Computed values

Formula	Case	Theory	Remark	Result
an O vacancy near the interface of amorphous HfO2 on amorphous InGa3Zn2O8	1.0 Å into the amorphous HfO2 from interface 1	TASK	one site in one model; one charge is only metastable; includes a wider rearrangement of the stack; a lower structure may be missing; the same calculation in HSE06 missed its lab check	transition level above valence band of amorphous InGa3Zn2O8 (+2/+1) 3.86 eV; transition level above valence band of amorphous InGa3Zn2O8 (+2/0) 3.67 eV
interstitial O near the interface of amorphous Al2O3 on amorphous InGa3Zn2O8	2.9 Å into the amorphous Al2O3 from interface 2, bonded to 4 Al at charge +2, bonded to 3 Al at charge -2	DFT-r2SCAN	one site in one model; a metastable level in HSE06; the glass itself may hold the carrier; the same calculation in HSE06 missed its lab check	transition level above valence band of amorphous InGa3Zn2O8 (0/-1) 0.97 eV; transition level above valence band of amorphous InGa3Zn2O8 (-1/-2) 1.11 eV